Q: What does HSE06 give for an H interstitial near where Al2O3 meets the (110) face of In0.5Ga0.5As (0.3 Å into the amorphous Al2O3 from interface 2, the lower (110) face of In0.5Ga0.5As against Al2O3, bonded to 1 As at charge +1, bonded to 1 Al + 1 Ga at charge -1) (remark: one site in one model; shallow levels aren't counted)?
A: The stable charge from the valence band maximum to the conduction band minimum of In0.5Ga0.5As is 1 e.